First-principles data

r2SCAN run on Cs4IrO4 (010) in C2/m, 13.3 Å thick film finished: calculated E_gap = 0.62 eV
HSE06 run on Fr2NaAlCl6 in Fm-3m, (110) surface, 10.9 Å film finished: calculated E_gap = 4.98 eV
evGW0@PBEsol run on CsRbSrSn2S4 in Cm finished: calculated E_gap = 1.83 eV
PBEsol run on CaAu2GaAl in P4/nmm, (100) surface, 8.6 Å film finished: calculated E_gap = 0.00 eV
r2SCAN+D3(BJ) run on TeAsCl in P63mc, sheet, 1 monolayer finished: calculated E_gap = 1.97 eV
optB88-vdW run on La2Rh2Pd in P4/mbm finished: calculated E_gap = 0.00 eV
HSE06 run on vacancy-ordered double perovskite Rb2HfCl6 in Fm-3m finished: calculated E_gap = 5.56 eV
HSE06 run on Ba2As3P3 in Cm finished: calculated E_gap = 1.12 eV
r2SCAN run on LiRuO3 (001) in P21/m, 14.2 Å thick film finished: calculated E_gap = 0.00 eV
LDA run on RhMn3Te8 in R-3m finished: calculated E_gap = 0.00 eV
HSEsol run on Pd3Cu2Au3 in Amm2 finished: calculated E_gap = 0.00 eV
HSE06 run on TiRu2Ge in Fm-3m, (110) surface, 6.4 Å film finished: calculated E_gap = 0.00 eV